Computed values

| crystal | case | theory | remark | result |
|---|---|---|---|---|
| amorphous SiO2 with 4.1 OH/nm² | reaction O-H* + Hf(MeCp)2Me2 → O-Hf(MeCp)Me2* + MeCpH (Hf(MeCp)2Me2 = dimethylbis(methylcyclopentadienyl)hafnium), simulation cell cross-section 1.45 nm² | optB88-vdW//r2SCAN+rVV10 | r2SCAN+rVV10 missed its lab check on barriers; one patch of a glass that a learned potential made; the saddle may be that of another motion; the slab has a lower form | activation barrier from the adsorbed state 1.22 eV; E_TS relative to the separated reactants -0.08 eV |
| amorphous HfO2 with 6.7 OH per nm² | reaction BuPO3H2 → O2P(OH)Bu* + H* (by O-H scission; BuPO3H2 = butylphosphonic acid), 1.19 nm² cell | HSE06-D3(BJ)//r2SCAN+rVV10 | r2SCAN+rVV10 missed its lab check on barriers; a lower path may exist; one patch of a glass that a learned potential made | activation barrier from the adsorbed state 0.01 eV; E_TS relative to the separated reactants -2.32 eV |
| otherwise H-covered Si(110) | reaction AsH3(g) → AsH2* + H* (dissociative adsorption) at two bonded surface atoms (bare Si and bare Si), 1.25 nm² cell | r2SCAN+rVV10 | this method missed its lab check on barriers | activation energy from the adsorbed state 0.48 eV; E_TS relative to separated reactants -0.35 eV; E_a,rev 2.22 eV |
| Ru(0001) (clean surface) | reaction C5H14NSi* + H2O → SiMe3(NMe2) + OH* at a full inhibitor layer of (dimethylamino)trimethylsilane (bound by SiMe3(NMe2) → SiC5H14N* + ½ H2; 1.9 per nm²), simulation cell cross-section 1.57 nm² | r2SCAN+rVV10 | this method missed its lab check on layers' densities and losses | activation barrier from the adsorbed state 0.99 eV; E_TS relative to the separated reactants 0.43 eV; ΔE_rxn (separated reactants → adsorbed products) -0.31 eV; ΔE_rxn (separated reactants → separated products) 0.86 eV; ΔE, separated reactants → separated products, annealed surface 0.73 eV; reaction energy for desorption of the gaseous product 1.16 eV |
| non-crystalline MgSiO3 | reaction Si-O + NH3 → Si-NH2 + H-O of one molecule with one Si-O bond, at one 1.56 Å bond picked for a low transition state and for a low product, with the attacked Si bonded to 4 O, and the leaving O to 1 Si and 1 Mg at an angle of 135° to the bond | r2SCAN+rVV10 | barely checked against measurements; a learned potential made the glass; other bonds change too; probably about 0.2 eV too low, to judge by coupled cluster on molecules; the search is unsure in glasses with a metal; includes the molecule's move from another atom, where it may react more easily; the attacked bond doesn't fully break; a higher saddle may lie on the way | barrier height from the molecule's lowest-energy configuration adjacent to the bond 1.49 eV |
| amorphous Ta2O5 with 4.7 OH/nm² | reaction O-H* + RuO4 → O-RuO3(OH)*, simulation cell cross-section 1.27 nm² | HSE06-D3(BJ)//r2SCAN+rVV10 | r2SCAN+rVV10 missed its lab check on barriers; a lower path may exist; one patch of a glass that a learned potential made; the slab has a lower form | activation barrier from the adsorbed state 1.91 eV; E_TS relative to the separated reactants 1.07 eV |
| otherwise adsorbate-free Si(001) 2×1 surface with one P atom in the subsurface directly under the adsorption site | reaction H* + H* → H2(g) (recombinative desorption) at the two atoms of one dimer (Si-H and Si-H), periodic surface cell, 2.36 nm² | r2SCAN+rVV10 | this method missed its lab check on barriers | ΔE‡ 2.65 eV; E_a,rev (from adsorbed products) 0.56 eV |
| W(110) (clean surface) | reaction Mo(PhEt)2 → C16H19Mo* + H* (by C-H scission; Mo(PhEt)2 = bis(ethylbenzene)molybdenum) at a full inhibitor layer of bis(dimethylamino)dimethylsilane (bound by SiMe2(NMe2)2 → SiC4H12N* + C2H6N*; 1.3 per nm²), less one molecule per cell,, simulation cell cross-section 1.48 nm² | rev-vdW-DF2//r2SCAN+rVV10 | not checked against measurements; crowded by its periodic images | activation barrier from the adsorbed state 0.52 eV |
| clean germanium (001) surface with a 2×1 reconstruction | reaction SiHCl3(g) → SiHCl2* + Cl* (dissociative adsorption; the two halves go to the two atoms of one dimer) at whichever two nearby dimer atoms give the lowest path (bare Ge and bare Ge), periodic surface cell, 2.56 nm² | HSE06-D3(BJ)//r2SCAN+rVV10 | r2SCAN+rVV10 missed its lab check on barriers | activation energy from the adsorbed state 0.42 eV; E_TS relative to separated reactants -0.17 eV; E_a,rev 1.67 eV; overall energy barrier (largest rise from any state to a later one) 0.42 eV |
| H-covered Si0.5Ge0.5(001)-2×1, strained to the lattice of Si (−2.0%) | reaction SiH4(g) + H* → SiH3* + H2(g) (exchange with a surface group; the molecule's Si atom gives one of its own H atoms to the leaving group, and takes the surface's) at a surface Si atom, 2.36 nm² cell | ωB97M-V//r2SCAN+rVV10 with a CCSD(T) cluster correction | not checked against measurements; one random arrangement of the alloy | activation energy from the adsorbed state 2.61 eV; E_TS relative to separated reactants 2.35 eV; E_a,rev (from adsorbed products) 2.54 eV; overall kinetic barrier for reaction and desorption (largest cumulative climb between any state and a later one) 2.61 eV |
| hydroxylated monoclinic ZrO2(-111) facet bearing 4.5 bridging OH groups per square nanometer | reaction Ru(dmbd)(CO)3 → Ru(dmbd)(CO)2* + CO (Ru(dmbd)(CO)3 = tricarbonyl(2,3-dimethylbutadiene)ruthenium), simulation cell cross-section 1.33 nm² | ωB97M-V//r2SCAN+rVV10 | r2SCAN+rVV10 missed its lab check on barriers | activation barrier from the adsorbed state 1.47 eV; E_TS relative to the separated reactants 0.45 eV |
| β-Si3N4 (0001) surface with NH2 and NH densities of 6.0 and 6.0 nm⁻², respectively | reaction N-H* + Ru(EtCp)(dmpd) → N-Ru(EtCp)* + Hdmpd (first ligand exchange; dmpd = 2,4-dimethylpentadienyl), periodic surface cell, 1.50 nm² | ωB97M-V//r2SCAN+rVV10 | r2SCAN+rVV10 missed its lab check on barriers | activation energy from the adsorbed state 2.12 eV; E_TS relative to separated reactants 1.32 eV; E_a,rev (from adsorbed products) 0.64 eV; overall kinetic barrier for reaction and desorption (largest cumulative climb between any state and a later one) 2.12 eV |
| Mo(110) (clean surface) | reaction MoCl5 → MoCl5* (between the inhibitors) at a full inhibitor layer of pivalic acid (bound by tBuCOOH → C5H9O* + O* + ½ H2; 2.6 per nm²), simulation cell cross-section 1.54 nm² | r2SCAN+rVV10 | not checked against measurements; the adsorbed precursor is ionized, so this holds only at about one per cell; the top may be a constrained point on the way into the layer | activation barrier from the adsorbed state 0.20 eV |
| Pt(111) (clean surface) | reaction Hf(OtBu)4 → C16H35HfO4* + H* (by C-H scission; Hf(OtBu)4 = tetrakis(tert-butoxo)hafnium), simulation cell cross-section 1.67 nm² | RPBE//r2SCAN+rVV10 | r2SCAN+rVV10 missed its lab check on barriers; its electronic state is in doubt | activation barrier from the adsorbed state 0.85 eV; E_TS relative to the separated reactants 3.09 eV |
| otherwise hydrogen-terminated silicon (001)-(2×1) with one gallium atom just below the adsorption site | reaction Si2H6(g) → SiH3* + SiH3* (dissociative adsorption) at the two atoms of one dimer (bare Si and bare Si), periodic surface cell, 2.36 nm² | rev-vdW-DF2//r2SCAN+rVV10 | r2SCAN+rVV10 missed its lab check on barriers | activation energy from the adsorbed state 0.48 eV; E_TS relative to separated reactants 0.05 eV; E_a,rev 1.95 eV; overall energy barrier (largest rise from any state to a later one) 0.48 eV |
| amorphous Al2O3 with 7.2 OH/nm² | reaction O-H* + Ru(tmm)(CO)3 → O-Ru(CO)3(tmm·H)* (Ru(tmm)(CO)3 = tricarbonyl(trimethylenemethane)ruthenium), simulation cell cross-section 1.11 nm² | HSE06-D3(BJ)//r2SCAN+rVV10 | r2SCAN+rVV10 missed its lab check on barriers; a lower path may exist; one patch of a glass that a learned potential made; the slab has a lower form | activation barrier from the adsorbed state 1.08 eV; E_TS relative to the separated reactants 0.24 eV |